{"compound": "Mg₃Zn₂O₅", "space_group": "R3̄m", "system": "point defect F_O (next to 6 Mg), dopant: F, 20%", "method": "DFT-PBEsol", "remark": "doubtful", "net spin moment of the cell [μB]": 0.100, "largest spin moment on one atom [μB]": 0.021}
{"compound": "ScCl₃", "space_group": "R3̄", "system": "neutral point defect V_Cl, +1.5% biaxial strain in the (0001) plane, 32-atom supercell", "method": "DFT-PBE", "net spin moment of the cell [μB]": 1, "largest spin moment on one atom [μB]": 0.226}
{"compound": "Cd₂SSe", "space_group": "P3m1", "system": "point defect Sb_S, 1 in every 9 substituted", "method": "DFT-PBE", "net spin moment of the cell [μB]": 1, "largest spin moment on one atom [μB]": 0.220}
{"compound": "SrCaW₂O₈", "space_group": "I4̄", "system": "tungsten-site vanadium (site 1 of 2), 1 in every 4 substituted", "method": "DFT-PBE", "net spin moment of the cell [μB]": 1, "largest spin moment on one atom [μB]": 0.188}
{"compound": "MnSe₂O₆", "space_group": "P2₁/c", "system": "point defect Sb_Se, dopant: Sb, 12.5%", "method": "DFT-r2SCAN", "net spin moment of the cell [μB]": 11, "largest spin moment on one atom [μB]": 2.825}
{"compound": "GaAlNP", "space_group": "P3m1", "system": "neutral point defect V_Ga, 36-atom supercell", "method": "DFT-PBE", "remark": "doubtful: the moment doesn't fit the electron count, so bands are partly filled on this k-mesh", "net spin moment of the cell [μB]": 0.771, "largest spin moment on one atom [μB]": 0.062}
{"compound": "β-SiC", "system": "point defect In_Si, 1 in every 16 substituted", "method": "DFT-PBE", "remark": "doubtful", "net spin moment of the cell [μB]": 0.259, "largest spin moment on one atom [μB]": 0.012}
{"compound": "GaBP2", "space_group": "R3m", "system": "neutral Cu interstitial, under +1% of biaxial strain in the (0001) plane ({111} on the underlying cubic axes), 28-atom cell", "method": "DFT-PBE", "remark": "doubtful: the moment doesn't fit the electron count, so bands are partly filled on this k-mesh", "net spin moment of the cell [μB]": 0.556, "largest spin moment on one atom [μB]": 0.038}
{"compound": "SnPtS₂Se₂", "space_group": "P3m1", "system": "point defect N_S (next to 3 Pt), 1 in every 8 substituted", "method": "DFT-HSE06", "net spin moment of the cell [μB]": 1, "largest spin moment on one atom [μB]": 0.620}
{"compound": "ferroelectric LiNbO₃", "system": "point defect Cl_O, 1 in every 24 substituted", "method": "DFT (LDA)", "remark": "doubtful: the moment doesn't fit the electron count, so bands are partly filled on this k-mesh", "net spin moment of the cell [μB]": 0.733, "largest spin moment on one atom [μB]": 0.262}
{"compound": "CdHgTe₂", "space_group": "P3m1", "system": "neutral point defect Cd_Te (next to 1 Cd and 3 Hg), 36-atom supercell", "method": "DFT-PBEsol", "remark": "doubtful", "net spin moment of the cell [μB]": 0.161, "largest spin moment on one atom [μB]": 0.010}
{"compound": "Al₂PAs", "space_group": "R3m", "system": "neutral point defect V_As, +1.2% equibiaxial strain in (0001) ∥ cubic {111}, supercell size: 28 atoms", "method": "DFT (LDA)", "net spin moment of the cell [μB]": 1, "largest spin moment on one atom [μB]": 0.314}
{"compound": "YNbO₄", "space_group": "P2₁", "system": "neutral point defect V_Nb, 24-atom supercell", "method": "revPBE", "net spin moment of the cell [μB]": 3, "largest spin moment on one atom [μB]": 0.641}
{"compound": "LaYNb₂O₈", "space_group": "C2", "system": "point defect N_O (site 4 of 4), 1 in every 16 substituted", "method": "vdW-DF2", "net spin moment of the cell [μB]": 1, "largest spin moment on one atom [μB]": 0.706}
{"compound": "α-V₂O₅", "space_group": "Pmmn", "system": "point defect Sn_V, dopant: Sn, 12.5%", "method": "DFT-r2SCAN", "net spin moment of the cell [μB]": 1, "largest spin moment on one atom [μB]": 0.752}
{"compound": "β-GaS", "space_group": "P63/mmc", "system": "Hg substituting for Ga, 25% Hg", "method": "WC", "remark": "doubtful", "net spin moment of the cell [μB]": 0.188, "largest spin moment on one atom [μB]": 0.184}
{"compound": "MnS", "space_group": "R-3m", "system": "neutral N interstitial, 28-atom cell", "method": "DFT-PBEsol", "net spin moment of the cell [μB]": 1}
{"compound": "Zn₂GaAl₃O₈", "space_group": "R3̄m", "system": "neutral point defect V_Zn, 28-atom supercell", "method": "PBE+U", "net spin moment of the cell [μB]": 2, "largest spin moment on one atom [μB]": 0.403}
{"compound": "epsilon-FeSi", "space_group": "P2₁3", "system": "point defect P_Si, dopant: P, 12.5%", "method": "DFT-PBEsol", "net spin moment of the cell [μB]": 1, "largest spin moment on one atom [μB]": 0.165}
{"compound": "InGa₃Te₄", "space_group": "P3m1", "system": "point defect Fe_Ga (site 1 of 3), 1 in every 12 substituted", "method": "DFT (LDA)", "remark": "doubtful: the moment doesn't fit the electron count, so bands are partly filled on this k-mesh", "net spin moment of the cell [μB]": 3.208, "largest spin moment on one atom [μB]": 2.948}
{"compound": "Mo2STe3", "space_group": "P3m1", "system": "neutral Mo vacancy (next to 3 S and 3 Te), 24-atom cell", "method": "DFT (LDA)", "remark": "doubtful", "net spin moment of the cell [μB]": 0.000}
{"compound": "TiSiO₄", "space_group": "C2", "system": "point defect Ta_Ti, 1 in every 6 substituted", "method": "DFT-PBE", "net spin moment of the cell [μB]": 1.001, "largest spin moment on one atom [μB]": 0.198}
{"compound": "ScAlN2", "space_group": "C2/m", "system": "neutral Sc vacancy, under +1% of biaxial strain in the (11-20) plane ({110} on the underlying cubic axes), 36-atom cell", "method": "DFT-PBE", "remark": "doubtful", "net spin moment of the cell [μB]": 0.256, "largest spin moment on one atom [μB]": 0.021}
{"compound": "Cu3In2GaSe6", "space_group": "P-4m2", "system": "neutral In-on-Cu antisite (site 2 of 2), 24-atom cell", "method": "DFT-PBEsol", "remark": "doubtful", "net spin moment of the cell [μB]": 0.152, "largest spin moment on one atom [μB]": 0.036}